First-principles data

compound  system  functional  remark  length of the shortest titanium–nitrogen bond [Å]  longest Ti–N bond length [Å]  length of the Ti-C bond to the adsorbed species [Å]
pristine TiN (100) facet  surface Ti atom (bonded to 5 N, and to C of the adsorbate; level with the adsorbate-free surface's top heavy atom) beside the adsorbed product of the step Ru(dmbd)(CO)3 → Ru(dmbd)(CO)2* + CO* (dmbd = 2,3-dimethylbutadiene), surface concentration Γ = 0.86 nm⁻²  r2SCAN+rVV10  the product may have lower forms  2.11  2.14  2.18